Simulation summary

When Li2CaSnS4 (space group I-42m, no. 121) is calculated with HSE06 with spin-orbit coupling where it matters, at 300 K, the electron density-of-states effective mass (HSE06) is 0.51 m_e.
When SiP (space group P-3c1) (carriers: electrons) is calculated with HSE06 with spin-orbit coupling where it matters, at 300 K, the electron density-of-states effective mass (HSE06) is 3.61 m_e.
When MoSe2 (space group P-6m2, no. 187) (carriers: electrons) is calculated with HSE06 with spin-orbit coupling where it matters, at 300 K, the electron density-of-states effective mass (HSE06) is 2.28 m_e.
When Zn3InNS3 (space group R3m, no. 160) is calculated with HSE06 with spin-orbit coupling where it matters, at 300 K, the electron density-of-states effective mass (HSE06) is 0.18 m_e.
When Pb12Bi2Se15 (space group I4/m, no. 87) (carriers: electrons) is calculated with HSE06 with spin-orbit coupling where it matters, at 300 K, the electron density-of-states effective mass (HSE06) is 0.55 m_e.
When ScSe2 (space group C2/m, no. 12) is calculated with HSE06 with spin-orbit coupling where it matters, at 300 K, the electron density-of-states effective mass (HSE06) is 0.83 m_e.
We ran HSE06 with spin-orbit coupling where it matters, at 300 K on BaCd2As2 (space group I4/mmm, no. 139) (carriers: both) and found that its electron density-of-states effective mass (HSE06) is 0.43 m_e and its valence-band DOS effective mass md* from HSE06 is 0.32 m_e.
When Ag2ZnSnS4 (space group I-42m) is calculated with HSE06 with spin-orbit coupling where it matters, at 300 K, the electron density-of-states effective mass (HSE06) is 0.19 m_e.
When ZnSiCO (space group R3m, no. 160) is calculated with HSE06 with spin-orbit coupling where it matters, at 300 K, the electron density-of-states effective mass (HSE06) is 0.33 m_e.
We ran HSE06 with spin-orbit coupling where it matters, at 300 K on ScInSe2 (space group R-3m, no. 166) (carriers: both) and found that its electron density-of-states effective mass (HSE06) is 1.92 m_e and its valence-band DOS effective mass md* from HSE06 is 0.24 m_e.
When TcAlSi (space group P4/nmm, no. 129) is calculated with HSE06 with spin-orbit coupling where it matters, at 300 K, the electron density-of-states effective mass (HSE06) is 2.04 m_e.
We ran HSE06 with spin-orbit coupling where it matters, at 300 K on GaAl2Si2As3 (space group R3m) and found that its electron density-of-states effective mass (HSE06) is 1.49 m_e.
We ran HSE06 with spin-orbit coupling where it matters, at 300 K on GaAlSi4As2 (space group P63mc, no. 186) and found that its electron density-of-states effective mass (HSE06) is 1.80 m_e.
When rock-salt PbSe is calculated with HSE06 with spin-orbit coupling where it matters, at 300 K, the electron density-of-states effective mass (HSE06) is 0.15 m_e.
When GaAlSi2As2 (space group Pmn21, no. 31) is calculated with HSE06 with spin-orbit coupling where it matters, at 300 K, the electron density-of-states effective mass (HSE06) is 0.85 m_e.
When Sb2SeS2 (space group Pnma, no. 62) (carriers: electrons) is calculated with HSE06 with spin-orbit coupling where it matters, at 300 K, the electron density-of-states effective mass (HSE06) is 0.94 m_e.